Computed values

r2SCAN run on Ca7Pb6La2Ge6Si3O34 in No. 6 finished: magnetic moment = 0.00 μ_B/atom
r2SCAN run on LuYCu2O4 in No. 164 finished: magnetic moment = 0.00 μ_B/atom